First-principles data

When the (001) surface of MnFeB3 [Cmcm] (5.9 Å film) is calculated with r²SCAN, the magnetization M is 0.84 μB per atom. We ran BLYP on rhombohedral Zn2Al3MnS8 [No. 166] and found that its magnetization M is 0.28 μB per atom. We ran r²SCAN+SOC on trigonal NaTl2CrCl6 [No. 164] and found that its magnetization M is 0.30 μB per atom. When tetragonal MoGaO4 [No. 109] is calculated with GGA-PBEsol, the magnetization M is 0.15 μB per atom. We ran HSE06 on the (100) surface of LaMnFeSi2 [I-4m2] (4.0 Å film) and found that its magnetization M is 1.33 μB per atom. We ran r²SCAN on the (11-20) face of trigonal NiCu5 [No. 164] (7.5 Å film) and found that its magnetization M is 0.07 μB per atom. We ran r²SCAN on the (010) surface of Fe2CoNi3 [Cmmm] (20.9 Å film) and found that its magnetization M is 1.66 μB per atom. We ran GGA-PBEsol on the (10-11) face of rhombohedral Pd2Ni3 [No. 166] (9.0 Å film) and found that its magnetization M is 0.54 μB per atom. When a (001)-oriented slab of Pb2RuBiO6 (about 8 Å thick (on the ordered crystal's own axes)) is calculated with r²SCAN (remark: not the ground state), the magnetization M is 0.30 μB per atom. When the (1 0 0) face of monoclinic Mn3Ga2Al2 [No. 12] (8.1 Å film) is calculated with HISS, the magnetization M is 1.64 μB per atom. When the (1 0 0) face of tetragonal Cs2ReFBr5 [No. 107] (11.2 Å film) is calculated with r²SCAN+D3(BJ) (remark: not the ground state), the magnetization M is 0.33 μB per atom. We ran GGA-PBEsol on a (001)-oriented slab of Tm (about 8 Å thick, with Zr for the outermost Tm) (remark: doubtful) and found that its magnetization M is 0.37 μB per atom. When Co2Pt5Ni3 [C2/m] is calculated with PBEsol+SOC, the magnetization M is 0.74 μB per atom. When tetragonal Nd2Bi3SbO8I2 [No. 107] is calculated with GGA-PBEsol, the magnetization M is 0.37 μB per atom. We ran GGA-PBEsol on the (11-20) face of rhombohedral Pb2TaRuO6 [No. 148] (11.3 Å film) and found that its magnetization M is 0.10 μB per atom. When the (1 1 0) face of tetragonal MgZr3Co2 [No. 123] (8.6 Å film) is calculated with HSE06, the magnetization M is 0.24 μB per atom.